Task: estimate the DFT (r2SCAN) result for S on N's site with added H near the interface of Al2O3 on GaN(0001) (Ga-face GaN(0001)/Al2O3, interface no. 1, 4.1 Å on the GaN side) (remark: one site in one model; not checked against measurements).
Answer: binding energy (positive if bound) relative to interstitial H 5.1 Å into the GaN (Fermi level at the CBM of GaN) 0.58 eV